DFT results

Calculations on a C atom (bonded to 2 H, O and C) of intact adsorbed EtOH on bare monoclinic HfO2(001) (coverage 0.95 per nm²) with HSE06 ΔSCF on r2SCAN+rVV10 geometries (remark: not checked against measurements; the surface is metastable, as it has a lower form; at best metastable, as a reacted form is lower) yield a core-level C 1s binding-energy shift (relative to C bonded to 2 H, O and C in gaseous EtOH) of 0.30 eV. Calculations on a C atom (in C8H21HfN2O2; bonded to 3 H and N; one of 2 alike) of the adsorbed product of the step O-Hf(NEtMe)3* + glycol → O-Hf(NEtMe)2(OCH2CH2OH)* + HNEtMe (earlier: Hf(NEtMe)4 binds at O-H and loses NEtMe as HNEtMe) on α-cristobalite SiO2(101) with 4.9 single silanols per nm² (coverage 0.61 per nm²) with PBEsol ΔSCF on r2SCAN+rVV10 geometries (remark: not checked against measurements; the product may have lower forms) yield a core-level C 1s binding-energy shift (relative to C bonded to 3 H and N in gaseous Hf(NEtMe)4) of 0.18 eV. With RPBE ΔSCF on r2SCAN+rVV10 geometries, we obtain for a C atom (in C9H9O3Ru; bonded to O and Ru) of the adsorbed product of the step Ru(dmbd)(CO)3 → C9H9O3Ru* + H* (Ru(dmbd)(CO)3 dissociates at a C-H bond of one of the diene's methyls; dmbd = 2,3-dimethylbutadiene) on Ru(0001), with a quarter layer of O in hcp hollows (2×2) (coverage 0.99 per nm²) (remark: not checked against measurements; the product may have lower forms) a core-level C 1s binding-energy shift (relative to C bonded to O and Ru in gaseous Ru(dmbd)(CO)3, after adding the adsorbate-free surface's work function) of -1.13 eV. Calculations on a C atom (bonded to H and 2 C, and to Mo of the surface) of intact adsorbed (benzene)(1,3-cyclohexadiene)ruthenium on uncovered (110) face of molybdenum (coverage 0.89 per nm²) with RPBE ΔSCF on r2SCAN+rVV10 geometries (remark: not checked against measurements; partly dissociated, with a bond stretched by over 18%) yield a core-level C 1s binding-energy shift (relative to C bonded to H, 2 C and Ru in gaseous Ru(C6H6)(chd), 1.42, 1.42 and 2.21 Å from its heavy neighbours, after adding the adsorbate-free surface's work function) of -2.16 eV.